First-principles data

| formula | symmetry | system | functional | result |
|---|---|---|---|---|
| BaHBrCl | #6 | 1 GPa | LDA | calculated band-gap energy 4.9 eV |
| PbAuCl3 | #6 | lattice fixed to that of AgPbCl3 | HISS | calculated Eg (direct) 4.885 eV |
| ordered CdS0.2Te0.8 | #160 | lattice fixed to that of Hg5STe4 | HSE03+SOC | calculated band-gap energy 0.7 eV |
| MgCa2BaSi2O8 | #147 | - | HSE06 | calculated band-gap energy 6.9 eV |